Calculated properties

Compound, Space group, Functional, Result
orthorhombic Li4CoF7, Imm2, r²SCAN+U, hole mass (along c) 18 m_e; hole mass (along b) 37 m_e; hole mass (along a) 37 m_e
tetragonal LaZrIn2, P4/mmm, r²SCAN, resistivity times mean free path along worst axis 24.7 ×10⁻¹⁶ Ω m²
BeAl2S4, I-42m, r²SCAN, volume 19.2 Å³/atom
orthorhombic Zr3Au2Zn9, Immm, r²SCAN, colour CIELAB (L*) 78; colour CIELAB (a*) 0.00; colour CIELAB (b*) 8; colour CIELAB (C*) 8
rhombohedral Ba6Sr8Ca, R-3, r²SCAN, elastic constant (C15) -0.6 GPa
monoclinic AgMn6(P3O10)(P2O7)2, P2_1/m, r²SCAN+U, mean Bader basin volume (Ag) 22.2 Å³; mean Bader basin volume (Mn) 10.4 Å³; mean Bader basin volume (P) 2.8 Å³; mean Bader basin volume (O) 14.4 Å³
cubic Zr4Ni7Ge6, Im-3m, r²SCAN, calculated band gap 0.00 eV
tetragonal CaZnGa6, P4/mmm, r²SCAN, formation energy -0.26 eV/atom
triclinic Na2Sb5O3(SCN)2F9, P-1, r²SCAN + spin-orbit coupling, valence spin splitting 0.00 meV; valence spin splitting coefficient α 0.00 eV Å; conduction spin splitting 0.00 meV; conduction spin splitting coefficient α 0.00 eV Å
monoclinic Pb3Al2F12, P2_1/c, r²SCAN shifted to the HSE06 gap, refractive index at 589 nm (perpendicular to the bc plane) 1.68; refractive index at 589 nm (along c) 1.69; refractive index at 589 nm (along b) 1.69
Mn5Cr3O16, Cm, r²SCAN+U shifted to the HSE06 gap, calculated onset above band gap 0.40 eV; onset of direct absorption at 10 per μm 2.78 eV; direct absorption at 589 nm 0.00 per μm; efficiency of an ideal solar cell 0.5 μm thick by direct absorption 12.6 %
hexagonal FrCeS2, P6_3/mmc, r²SCAN+rVV10, effective density of valence states at 300 K 2.3e+21 per cm³; distance to the next valence band of its spin 0.00 eV; distance to the valence top of the other spin 2.06 eV
K2TlTeS, P21/m, r²SCAN+rVV10, mean Bader basin volume (K) 22.6 Å³; mean Bader basin volume (Tl) 29.5 Å³; mean Bader basin volume (Te) 50.5 Å³; mean Bader basin volume (S) 40.1 Å³
triclinic BaHgSn2Br8, P-1, r²SCAN+rVV10, mean Bader charge (Ba) 1.59 e; mean Bader charge (Hg) 0.76 e; mean Bader charge (Sn) 1.20 e; mean Bader charge (Br) -0.59 e
orthorhombic TaNbW2B4, Pmm2, r²SCAN, elastic constant (C11) 585 GPa; elastic constant (C12) 200 GPa; elastic constant (C13) 194 GPa; elastic constant (C22) 540 GPa; elastic constant (C23) 211 GPa; elastic constant (C33) 569 GPa
cubic Sr2BiFeO6, Fm-3m, r²SCAN+U, net magnetic moment 0.00 μB/atom